At the LDA level, an anti-aligned HfSe<sub>2</sub> bilayer in the AbC AcB registry (sites lettered from the bottom, anions in capitals, doped by two symmetric gates, carriers at 300 K, atoms held fixed, steps are vacuum above minus below, each extrapolated to the plane midway between the outermost atoms) (remark: the same calculation in r2SCAN+rVV10 missed its lab check) shows a potential step ΔV at 3×10¹³ cm⁻² electron doping of 34.4 mV.
According to r2SCAN ΔSCF on r2SCAN+rVV10 geometries, a C atom (bonded to O and 2 C) of intact adsorbed hexafluoroacetylacetone (enol) on bare amorphous InGaZnO4 (coverage 0.86 per nm²) (remark: its lab check passed, but had no case like this; one small patch, and a learned potential made the glass; at best metastable, as a reacted form is lower; a bond of the surface opens) has a BE(C 1s) relative to E<sub>vac</sub> of the surface prior to adsorption (single-line experimental calibration) of 292.79 eV.
According to scalar-relativistic CCSD(T), the isolated neutral Cl–Hg diatomic system (lowest electronic state found, relative to the separate atoms) (remark: not checked against measurements) has an interatomic potential energy U(r) at r = 1 Å of 150.3 eV, an interatomic potential energy U(r) at r = 1.1 Å of 96.96 eV, an interatomic potential energy U(r) at r = 1.2 Å of 63.47 eV, an interatomic potential energy U(r) at r = 1.3 Å of 41.65 eV, an interatomic potential energy U(r) at r = 1.4 Å of 27.10 eV and an interatomic potential energy U(r) at r = 1.5 Å of 17.30 eV.
According to scalar-relativistic r2SCAN, the isolated neutral F–Sr diatomic system (lowest electronic state found, classical scattering by the repulsive part of the potential, by centre-of-mass energy) (remark: not checked against measurements) has a MTCS at 100 eV of 2.77 Å², a MTCS at 300 eV of 1.68 Å², a MTCS at 1000 eV of 0.826 Å² and a MTCS at 3000 eV of 0.369 Å².
According to r²SCAN, Ir on Ti's site in amorphous Ti38B25N37 (mean over sites) (remark: a learned potential made the glass) has an Ir Bader charge of -0.03 e, a QTAIM atomic volume of Ir of 17.8 Å3, a local moment on the Ir atom of 0.0 μ_B and a distance from Ir to its nearest neighbor of 2.04 Å.
At the B2GP-PLYP-D3(BJ)//ωB97X-D3(BJ) level, the splitting of a free ReO(NH<sub>2</sub>) molecule into neutral Re(NH<sub>2</sub>) and O fragments (remark: not checked against measurements) shows a BDE at 0 K of 6.96 eV.
At the transition-state theory on r2SCAN+rVV10 level, trimethylamine adsorbed on clean Ru(0001) (1.01 nm² cell) shows an Arrhenius E<sub>a</sub> for molecular desorption at 250 °C of 1.45 eV, a log10 of the pre-exponential factor for molecular desorption in s⁻¹ at 250 °C of 17.0, a 150 °C rate constant for desorption as the intact molecule, as log10(k/s⁻¹) of -0.3, a 250 °C rate constant for desorption as the intact molecule, as log10(k/s⁻¹) of 3.0, a 350 °C rate constant for desorption as the intact molecule, as log10(k/s⁻¹) of 5.3 and a 450 °C rate constant for desorption as the intact molecule, as log10(k/s⁻¹) of 6.8.
At the r2SCAN+rVV10 level, HfO<sub>2</sub> + 6.25 at.% La + 6.25 at.% Ta (cation basis), orthorhombic Pbca, antipolar (stress-free, one quasi-random Hf28La2Ta2O64 cell) (remark: not checked against measurements) shows a shortest edge length of the pseudo-cubic unit cell of 5.032 Å, a length of the middle pseudocubic axis of 5.083 Å and a largest of the three pseudocubic cell lengths of 5.238 Å.
According to r2SCAN+rVV10, Mo adatom on a free-standing 1T-SnS<sub>2</sub> monolayer containing a single top-layer S vacancy (remark: this method missed its lab check; may not be converged) has an E<sub>bind</sub> at the most favourable binding site, free-atom reference, positive when bound of 5.80 eV, a formation energy at the most stable site, referenced to bulk Mo of 0.19 eV and an energy of the most strongly bound site measured from the adatom state on the pristine sheet of -2.05 eV.
At the r2SCAN+rVV10 level, zinc blende ZnO with Mg on 50% of the cation sites (stress-free, one quasi-random Zn24Mg24O48 cell) (remark: not checked against measurements) shows a lattice parameter a of 4.543 Å.
According to ωB97X-D3(BJ), the MoCl<sub>5</sub>···SiH(NH<sub>2</sub>)<sub>3</sub> reactant complex on the gas-phase pathway to MoHCl<sub>4</sub> + SiCl(NH<sub>2</sub>)<sub>3</sub> (doublet; second reactant: a molecular model of a hydride on nitride; surface modeled: silicon nitride) has a molar entropy at 298 K and 1 bar referenced to the isolated reactants of -184.9 J/(mol K), a length of the additional Mo-N bond between the two reactants of 2.26 Å, a Mayer bond order of the extra molybdenum–nitrogen bond connecting the two reactant fragments of 0.51, an overall charge on the first reactant's atoms by Hirshfeld (stockholder) partitioning of -0.18 e and a net spin population on the first reactant fragment of 1.00.
At the ωB97X-D3(BJ) level, gaseous Sn(SiH3)4⁺ (doublet, cation of: tetrakis(silyl)tin) shows a shortest Sn–Si bond length (central atom to ligand) of 2.542 Å, a longest Sn–Si distance from the central atom to a ligand of 2.638 Å, a smallest ∠(Si–Sn–Si) of 72 ° and a largest silicon–tin–silicon bond angle of 127 °.
At the ωB97X-D3(BJ) level, gaseous IrOF⁺ (doublet, cation of: fluorooxoiridium) shows an internuclear separation R(Ir–O) of 1.612 Å, an internuclear separation R(Ir–F) of 1.775 Å and a F–Ir–O interatomic angle of 171 °.
According to r²SCAN, vanadium incorporated on the Si sublattice in beta-Si<sub>3</sub>N<sub>4</sub> (net spin 1 μB at charge 0 and 2 μB at charge -1) (remark: this method missed its lab check) has an acceptor level (0/−1) above E<sub>v</sub> of 2.37 eV and an acceptor level (0/−1) below E<sub>c</sub> of 2.62 eV.
At the r2SCAN+rVV10 level, one H2 molecule in hydrogenated amorphous Si network (H<sub>12</sub>Si<sub>108</sub>) in which 10% of the atoms are H (at one cell's bottleneck, centred 2.23 Å from the nearest atom of the undisturbed glass, closest contact H to Si 2.25 Å, at the transition state) (remark: a learned potential made the glass; for the intact gas, which may also react with the glass; the gas only turns or shifts at the saddle; the barrier is only a lower bound for its path) shows a harmonic wavenumber ν̃ of the highest-frequency guest mode in a rigid glass matrix of 3830 cm-1, a 2nd highest harmonic eigenfrequency of the guest with the glass immobilised of 870 cm-1, a guest harm. vib. freq. (3rd highest, glass fixed) of 530 cm-1 and a 4th highest harmonic eigenfrequency of the guest with the glass immobilised of 340 cm-1.
At the LAK on r2SCAN+rVV10 geometries level, W-site-doped 2H-WSe<sub>2</sub> (P63/mmc) with an atomic ratio Nb/(W + Nb) of 2% (3.2×10²⁰ cm⁻³) (bulk layered crystal, periodic array of neutral dopants, at the undoped r2SCAN+rVV10 lattice, no spin-orbit coupling) (remark: the same calculation in HSE06 missed its lab check; the sampled k-points may miss some valleys) shows an optical effective mass m*<sub>opt</sub> of the dopant-free host with as many holes and a uniform neutralizing background of 0.828 m_e and a bare plasma energy of the undoped host with the same number of holes in jellium of 0.733 eV.